DFT results

## gas-phase reaction AlCl3(NH3) → AlCl3 + NH3
PBE0-D3(BJ) results
remark: this method missed its lab check
bond dissociation enthalpy at 298 K: 157.8 kJ/mol
reaction entropy at 298 K and 1 bar: 137 J/(mol K)

## 4H-CSi, boron substituting for silicon (B$_{Si}$), 4H polytype, charge 0, spin 1/2, on the hexagonal site of Si, about Cs symmetry, nucleus: Si with 4 C at 1.86 to 1.89 Å, 1.86 Å from the atom with the most spin
r2SCAN on HSE06 geometries results
Voronoi atomic spin population ρ: 0.003 electrons

## OH-terminated amorphous Al$_2$O$_3$ (7.2 OH nm⁻²), Si atom (bonded to 4 Br, and to O of the surface) of intact adsorbed SiBr4, adsorption density 0.90 nm⁻²
PBEsol ΔSCF on r2SCAN+rVV10 geometries results
remark: its lab check passed, but had no case like this; one small patch, and a learned potential made the glass; the surface is metastable, as it has a lower form; at best metastable, as a reacted form is lower
binding energy E$_b$ of the silicon 2p3/2 level with respect to the vacuum level of the surface without adsorbates (calibrated to one measured line): 107.96 eV

## clean strained-Ge (001) surface (2×1, −3.0% in-plane strain), reaction SiH3CH3(g) → SiH2CH3* + H* (dissociative adsorption) at the two atoms of one dimer (bare Ge and bare Ge), 2.41 nm² surface cell
r2SCAN+rVV10 results
change in activation energy on including ZPE, with the adsorbed state as the initial state: -0.04 eV
ΔE$_{ZPE}$ of the TS with respect to the separated reactants: -0.03 eV
zero-point correction to E$_{ads}$ before reaction: 0.02 eV
zero-point correction to ΔE$_{rxn}$, from the separated reactants to the product: 0.03 eV

## gaseous Ru(allyl)Br(CO)⁺, doublet, cation of: (allyl)bromo(carbonyl)ruthenium
ωB97X-D3(BJ) results
integrated spin density on the Br atom (Hirshfeld partitioning): 0.17
Hirshfeld ρ$_s$(CO ligand): 0.00

## H segregant at the N-terminated Rh(111)/WC-type TaN(0001) coincidence interface, area per solute 1.00 nm², supercell with 16:13 surface cells, rotation angle 13.9°, in-plane strains in TaN of 1.5% and 1.5%
DFT (PBEsol) results
remark: the same calculation in r2SCAN missed its lab check; an idealized interface, with no sites tried inside the TaN; the fracture surfaces are metastable
Δ(2γ_int) per solute atom in the Rice-Wang model, solute on the Rh fracture surface (negative = embrittling): -0.82 eV

## a free-standing (100) film of 6 cation layers cut from polar orthorhombic (Pca21) Hf0.5Zr0.5O2, polar axis c, Hf and Zr in alternate planes, 2×1 cell, bare
PBEsol on r2SCAN+rVV10 geometries results
remark: not checked against measurements
surface energy γ (mean of both faces): 1.51 J m⁻²
energy above the bulk monoclinic (P21/c) polymorph: 455.3 meV per cation
relative energy of the parent bulk polymorph, referenced to bulk monoclinic P21/c: 55.2 meV per cation
vacuum level (VL) offset of the +P face with respect to the −P face: -0.65 eV

## antipolar Pbca polymorph of ZrO$_2$ co-substituted with aluminum (12.5% of metal sites) and germanium (6.25% of metal sites) and compensated by oxygen vacancies (3.12% of oxygen sites), stress-free, Zr$_{26}$Al$_4$Ge$_2$O$_{62}$ SQS supercell, one configuration
r2SCAN+rVV10 results
V/N$_{cation}$: 32.91 Å³

## formation of AlCl₂* and CH₃CH(CH₂)CH₃* from Al(CH₃CH(CH₂)CH₃)Cl₂* on the Al₃Ti(110) surface terminated by aluminum
optB88-vdW//rev-vdW-DF2 results
remark: this method puts whole depositions too far uphill
energy of reaction with all species adsorbed separately: 0.37 eV

## CF on unpassivated C54-TiSi$_2$(001), coverage 0.64 per nm², reacted: split into C (on Si and Ti) and F (on Ti), 1 C-F bond opened
rev-vdW-DF2 results
remark: not checked against measurements; the thin slab distorts; the surface is metastable, as it has a lower form; other products may be lower
reactive adsorption energy from the gas (negative if exothermic): -7.55 eV

## otherwise H-terminated Si(110), band of the symmetric Ge-H stretch of GeH3 bonded to Ge (one mode per cell) at the reacting site before the step GeH3* → GeH* + H2(g) (at two bonded surface atoms (Ge-GeH3 and Ge-H)), cell area 1.3 nm²
rev-vdW-DF2 results
harmonic normal-mode frequency: 2031 cm⁻¹

## the gas-phase ligand exchange SiF4 + AlH3 → SiHF3 + AlH2F
CCSD(T)//ωB97X-D3(BJ) results
remark: not checked against measurements
enthalpy change from reactants to products at 298 K: -43.8 kJ/mol

## gaseous GaH, name: gallium monohydride
B2GP-PLYP-D3(BJ)//ωB97X-D3(BJ) results
remark: not checked against measurements; more diffuse functions might bind the anion more
adiabatic electron affinity E$_{ea}$: 0.06 eV
vertical photodetachment energy of the anion: 0.06 eV

## a-InGaZnO$_4$ (low density, 4.75 g/cc), Ga atom (neighbours O at 1.76, 1.77 and 1.80 Å; nearest metal Ga at 3.07 Å; 2.54 Å from the defect) at an O vacancy (charge +2; the missing O was bonded to 1 In, 1 Ga and 1 Zn; nearest metals Zn at 1.9 Å, In at 2.2 Å, Ga at 2.5 Å, Ga at 3.2 Å and Ga at 3.3 Å)
HSE06 ΔSCF on r2SCAN geometries results
remark: not checked against measurements; a learned potential made the glass; without the cell's charged background, about 0.2 eV higher per unit of positive charge
Ga 2p core-level shift (CLS) from the mean Ga binding energy in the pristine film: 1.05 eV

## Sr-doped polar orthorhombic Hf$_{0.75}$Zr$_{0.25}$O$_2$ (Pca2₁) with Sr on 3.12% of cation sites and charge-compensating vacancies on 1.56% of O sites, σ = 0, Hf$_{23}$Zr$_8$SrO$_{63}$ SQS (one configuration), monodomain, direction 1 = longest axis, direction 3 = +P defined from the fluorite structure
DFT-LDA results
remark: not checked against measurements
piezoelectric coefficient e$_{33}$: -1.56 C/m2
piezoelectric coefficient e$_{31}$: -1.10 C/m2
piezoelectric coefficient e$_{32}$: -1.54 C/m2
piezoelectric coefficient e$_{15}$: -0.15 C/m2
piezoelectric coefficient e$_{24}$: 0.65 C/m2

## Si replacing Mo at the coincidence heterointerface of the tetragonal polymorph of MoSi$_2$, (110) face, and the Ta-terminated (0001) face of WC-prototype TaN, antisite coverage of 1 per 0.71 nm², lattice matching 4:9 (surface cells), θ = 0.1°, ε(TaN) = 2.8%, 2.5%
RPBE results
remark: the same calculation in r2SCAN missed its lab check; an idealized interface, with no sites tried inside the TaN; the conductor would break within itself first
change in work of separation per antisite atom from the Rice–Wang model, antisite on the MoSi$_2$ fracture surface, negative for embrittlement: -0.43 eV